Simulation summary

Formula	System	Functional	Remark	Infrared intensity (per cell, field normal to the surface) [km/mol]
α-cristobalite SiO2(101) with 4.9 single silanols per nm²	band of the symmetric C-H stretch of CH3 bonded to Si (3 modes per cell) at the reacting site before the step O-SiMe3* + MgCp2 → O-Mg(C5H5)* + Si(C5H5)Me3 (earlier: SiMe3(NMe2) binds at O-H and loses NMe2 as HNMe2), 1.6 nm² cell	PBEsol	not checked against measurements	1.6